Simulation summary

r²SCAN+rVV10 predicts that monoclinic C5H6Cl3GeN (P21/c) has a number of 4p electrons per germanium atom in filled states of 1.4, a centre of gravity of the occupied Ge 4p states with respect to the top of the valence band of -2.67 eV, a number of 2p electrons per carbon atom in filled states of 2.8, a centre of gravity of the occupied C 2p states with respect to the top of the valence band of -5.60 eV, a number of 3p electrons per chlorine atom in filled states of 5.5 and a centre of gravity of the occupied Cl 3p states with respect to the top of the valence band of -2.26 eV.
r2SCAN meta-GGA gives tetragonal ZnFeZr4 (P4/mcc) a number of 4d electrons per zirconium atom in filled states of 3.2, a Zr 4d-band center vs. E_F (occupied states) of -1.35 eV, a number of 3d electrons per iron atom in filled states of 6.8, a Fe 3d-band center vs. E_F (occupied states) of -2.39 eV, a number of 3d electrons per zinc atom in filled states of 9.9 and a Zn 3d-band center vs. E_F (occupied states) of -7.23 eV.
r²SCAN+rVV10 predicts that monoclinic ammonium squarate (P21/c) has a number of 2p electrons per carbon atom in filled states of 2.2, a centre of gravity of the occupied C 2p states with respect to the top of the valence band of -6.11 eV, a number of 1s electrons per hydrogen atom in filled states of 0.5, a centre of gravity of the occupied H 1s states with respect to the top of the valence band of -8.50 eV, a number of 2p electrons per oxygen atom in filled states of 4.7 and a centre of gravity of the occupied O 2p states with respect to the top of the valence band of -4.22 eV.
r2SCAN meta-GGA predicts that orthorhombic Cu11La3 (Immm) has a number of 5d electrons per lanthanum atom in filled states of 2.6, a La 5d-band center vs. E_F (occupied states) of -2.60 eV, a number of 4f electrons per lanthanum atom in filled states of 0.2, a La 4f-band center vs. E_F (occupied states) of -2.15 eV, a number of 3d electrons per copper atom in filled states of 9.7 and a Cu 3d-band center vs. E_F (occupied states) of -3.10 eV.
r2SCAN meta-GGA predicts that K2PbGeO4 (Pmn21) has a number of 4s electrons per germanium atom in filled states of 0.6, a centre of gravity of the occupied Ge 4s states with respect to the top of the valence band of -6.54 eV, a number of 4p electrons per germanium atom in filled states of 1.0, a centre of gravity of the occupied Ge 4p states with respect to the top of the valence band of -3.44 eV, a number of 2p electrons per oxygen atom in filled states of 5.1 and a centre of gravity of the occupied O 2p states with respect to the top of the valence band of -1.93 eV.
r²SCAN+rVV10 gives orthorhombic La7AsP5 (Cmcm) a number of 5d electrons per lanthanum atom in filled states of 2.0, a number of 4f electrons per lanthanum atom in filled states of 0.2, a La 4f-band center vs. E_F (occupied states) of -2.11 eV, a number of 4s electrons per arsenic atom in filled states of 1.6, an As 4s-band center vs. E_F (occupied states) of -10.57 eV and a number of 4p electrons per arsenic atom in filled states of 3.9.
r2SCAN meta-GGA gives monoclinic Ga2In6Ca (C2/m) a number of 4p electrons per gallium atom in filled states of 2.2 and a Ga 4p-band center vs. E_F (occupied states) of -2.99 eV.
r2SCAN meta-GGA gives CsLiAm2O4 (Cmcm) a number of 2p electrons per oxygen atom in filled states of 4.9 and an O 2p-band center vs. E_F (occupied states) of -3.85 eV.
r²SCAN+rVV10 predicts that hexagonal Bi2NiLa6 (P-62m) has a number of 6s electrons per bismuth atom in filled states of 1.6, a Bi 6s-band center vs. E_F (occupied states) of -10.87 eV, a number of 6p electrons per bismuth atom in filled states of 3.5 and a Bi 6p-band center vs. E_F (occupied states) of -2.53 eV.
r2SCAN meta-GGA gives rhombohedral SnGa6In8 (R-3) a number of 4p electrons per gallium atom in filled states of 1.8, a Ga 4p-band center vs. E_F (occupied states) of -3.81 eV, a number of 5s electrons per tin atom in filled states of 1.4, a Sn 5s-band center vs. E_F (occupied states) of -6.84 eV, a number of 5p electrons per tin atom in filled states of 2.5 and a Sn 5p-band center vs. E_F (occupied states) of -3.06 eV.
r2SCAN meta-GGA predicts that monoclinic Ga4Ir2La3 (C2/m) has a number of 5d electrons per lanthanum atom in filled states of 2.1, a La 5d-band center vs. E_F (occupied states) of -2.36 eV, a number of 4f electrons per lanthanum atom in filled states of 0.2, a La 4f-band center vs. E_F (occupied states) of -1.65 eV, a number of 5d electrons per iridium atom in filled states of 8.0 and an Ir 5d-band center vs. E_F (occupied states) of -2.71 eV.
r2SCAN meta-GGA gives tetragonal Ag2ScY2 (P4/mbm) a number of 4d electrons per yttrium atom in filled states of 2.2, an Y 4d-band center vs. E_F (occupied states) of -1.63 eV, a number of 3d electrons per scandium atom in filled states of 1.6, a Sc 3d-band center vs. E_F (occupied states) of -0.86 eV, a number of 4d electrons per silver atom in filled states of 9.7 and an Ag 4d-band center vs. E_F (occupied states) of -5.39 eV.
r2SCAN meta-GGA predicts that hexagonal Sn3Au2PdCa3 (P-62m) has a number of 4d electrons per palladium atom in filled states of 9.4, a Pd 4d-band center vs. E_F (occupied states) of -3.44 eV, a number of 5d electrons per gold atom in filled states of 9.8, an Au 5d-band center vs. E_F (occupied states) of -4.92 eV, a number of 5s electrons per tin atom in filled states of 1.6 and a Sn 5s-band center vs. E_F (occupied states) of -7.30 eV.
r²SCAN+rVV10 predicts that monoclinic Tl4N2Br5 (C2/m) has a number of 6s electrons per thallium atom in filled states of 1.9, a Tl 6s-band center vs. E_F (occupied states) of -4.01 eV, a number of 6p electrons per thallium atom in filled states of 0.7, a Tl 6p-band center vs. E_F (occupied states) of -2.68 eV, a number of 2p electrons per nitrogen atom in filled states of 3.0 and a N 2p-band center vs. E_F (occupied states) of -6.59 eV.
r2SCAN meta-GGA gives cubic PdRuZrSc (F-43m) a number of 4d electrons per palladium atom in filled states of 9.2 and a Pd 4d-band center vs. E_F (occupied states) of -4.05 eV.
r2SCAN meta-GGA predicts that monoclinic Zn3Ti4Y2N3 (C2/c) has a number of 2p electrons per nitrogen atom in filled states of 4.1 and a N 2p-band center vs. E_F (occupied states) of -4.87 eV.
r²SCAN+rVV10 predicts that Tl2PdCl4 (P4/mmm) has a number of 6s electrons per thallium atom in filled states of 2.0, a centre of gravity of the occupied Tl 6s states with respect to the top of the valence band of -3.59 eV, a number of 6p electrons per thallium atom in filled states of 0.7, a number of 4d electrons per palladium atom in filled states of 8.8, a centre of gravity of the occupied Pd 4d states with respect to the top of the valence band of -2.19 eV and a number of 3p electrons per chlorine atom in filled states of 5.4.
r2SCAN meta-GGA predicts that hexagonal Ca3Ge4 (P63/m) has a number of 4s electrons per germanium atom in filled states of 1.5, a centre of gravity of the occupied Ge 4s states with respect to the top of the valence band of -8.20 eV, a number of 4p electrons per germanium atom in filled states of 3.4 and a centre of gravity of the occupied Ge 4p states with respect to the top of the valence band of -2.28 eV.
r2SCAN meta-GGA gives MoRu4Ga3 (I4/mmm) a number of 4d electrons per molybdenum atom in filled states of 4.8, a Mo 4d-band center vs. E_F (occupied states) of -3.78 eV, a number of 4d electrons per ruthenium atom in filled states of 7.4, a Ru 4d-band center vs. E_F (occupied states) of -2.54 eV, a number of 4s electrons per gallium atom in filled states of 1.0 and a Ga 4s-band center vs. E_F (occupied states) of -7.71 eV.
r2SCAN meta-GGA predicts that VMnCo2 (Fm-3m) has a number of 3d electrons per vanadium atom in filled states of 4.0, a V 3d-band center vs. E_F (occupied states) of -2.30 eV, a number of 3d electrons per manganese atom in filled states of 5.7, a Mn 3d-band center vs. E_F (occupied states) of -2.55 eV, a number of 3d electrons per cobalt atom in filled states of 7.8 and a Co 3d-band center vs. E_F (occupied states) of -2.50 eV.
r²SCAN+rVV10 predicts that rhombohedral In2Mg2CsCl7 (R32) has a number of 5p electrons per cesium atom in filled states of 6.0, a centre of gravity of the occupied Cs 5p states with respect to the top of the valence band of -6.98 eV, a number of 5s electrons per indium atom in filled states of 1.9, a centre of gravity of the occupied In 5s states with respect to the top of the valence band of -1.92 eV, a number of 5p electrons per indium atom in filled states of 0.9 and a number of 3p electrons per chlorine atom in filled states of 5.7.
r2SCAN meta-GGA predicts that CaPd3Cu8 (P3m1) has a number of 4d electrons per palladium atom in filled states of 9.5, a Pd 4d-band center vs. E_F (occupied states) of -2.53 eV, a number of 3d electrons per copper atom in filled states of 9.8 and a Cu 3d-band center vs. E_F (occupied states) of -2.89 eV.
r²SCAN+rVV10 gives trigonal Ba3TeSe2 (P-3m1) a number of 5p electrons per barium atom in filled states of 6.0, a centre of gravity of the occupied Ba 5p states with respect to the top of the valence band of -12.34 eV, a number of 5s electrons per tellurium atom in filled states of 1.8, a centre of gravity of the occupied Te 5s states with respect to the top of the valence band of -9.10 eV, a number of 5p electrons per tellurium atom in filled states of 5.4 and a centre of gravity of the occupied Te 5p states with respect to the top of the valence band of -0.79 eV.
r2SCAN meta-GGA predicts that trigonal AgIrK2H6 (P-3m1) has a number of 3p electrons per potassium atom in filled states of 6.0, a centre of gravity of the occupied K 3p states with respect to the top of the valence band of -12.87 eV, a number of 5d electrons per iridium atom in filled states of 8.1, a centre of gravity of the occupied Ir 5d states with respect to the top of the valence band of -1.48 eV, a number of 4d electrons per silver atom in filled states of 9.9 and a centre of gravity of the occupied Ag 4d states with respect to the top of the valence band of -2.43 eV.
r²SCAN+rVV10 gives orthorhombic Bi6Ga2Sr5 (Pbam) a number of 4s electrons per gallium atom in filled states of 1.3, a Ga 4s-band center vs. E_F (occupied states) of -6.47 eV, a number of 4p electrons per gallium atom in filled states of 2.1, a number of 6s electrons per bismuth atom in filled states of 1.8, a Bi 6s-band center vs. E_F (occupied states) of -10.76 eV and a number of 6p electrons per bismuth atom in filled states of 4.2.
r²SCAN+rVV10 predicts that rhombohedral Bi2BaO4 (R-3m) has a number of 5p electrons per barium atom in filled states of 5.9, a centre of gravity of the occupied Ba 5p states with respect to the top of the valence band of -10.31 eV, a number of 6s electrons per bismuth atom in filled states of 1.7, a centre of gravity of the occupied Bi 6s states with respect to the top of the valence band of -8.34 eV, a number of 6p electrons per bismuth atom in filled states of 1.5 and a centre of gravity of the occupied Bi 6p states with respect to the top of the valence band of -3.17 eV.
r²SCAN+rVV10 predicts that monoclinic CeS2I2 (C2/m) has a number of 5d electrons per cerium atom in filled states of 2.2, a number of 4f electrons per cerium atom in filled states of 1.1, a centre of gravity of the occupied Ce 4f states with respect to the top of the valence band of -0.72 eV, a number of 3p electrons per sulfur atom in filled states of 4.1, a centre of gravity of the occupied S 3p states with respect to the top of the valence band of -2.71 eV and a number of 5p electrons per iodine atom in filled states of 5.2.
r2SCAN meta-GGA gives orthorhombic HoK3Si3O9 (Pmn21) a number of 3p electrons per potassium atom in filled states of 6.0, a centre of gravity of the occupied K 3p states with respect to the top of the valence band of -11.79 eV, a number of 5d electrons per holmium atom in filled states of 1.2, a centre of gravity of the occupied Ho 5d states with respect to the top of the valence band of -2.37 eV, a number of 3p electrons per silicon atom in filled states of 0.9 and a centre of gravity of the occupied Si 3p states with respect to the top of the valence band of -3.78 eV.
r²SCAN+rVV10 gives rhombohedral Al2LiRbCl8 (R-3) a number of 4p electrons per rubidium atom in filled states of 6.0, a centre of gravity of the occupied Rb 4p states with respect to the top of the valence band of -8.30 eV, a number of 3p electrons per aluminum atom in filled states of 1.5, a number of 3p electrons per chlorine atom in filled states of 5.5 and a centre of gravity of the occupied Cl 3p states with respect to the top of the valence band of -1.25 eV.
r2SCAN meta-GGA gives monoclinic NbLaCa2O6 (Pc) a number of 2p electrons per oxygen atom in filled states of 5.0 and a centre of gravity of the occupied O 2p states with respect to the top of the valence band of -1.59 eV.
r2SCAN meta-GGA gives hexagonal IrFe3Sc2 (P63/mmc) a number of 3d electrons per scandium atom in filled states of 1.9, a Sc 3d-band center vs. E_F (occupied states) of -1.99 eV, a number of 3d electrons per iron atom in filled states of 6.7, a Fe 3d-band center vs. E_F (occupied states) of -2.61 eV, a number of 5d electrons per iridium atom in filled states of 8.1 and an Ir 5d-band center vs. E_F (occupied states) of -3.30 eV.
r2SCAN meta-GGA gives orthorhombic calcium metasilicate (Imma) a number of 3p electrons per silicon atom in filled states of 0.9, a centre of gravity of the occupied Si 3p states with respect to the top of the valence band of -6.43 eV, a number of 2p electrons per oxygen atom in filled states of 5.2 and a centre of gravity of the occupied O 2p states with respect to the top of the valence band of -3.24 eV.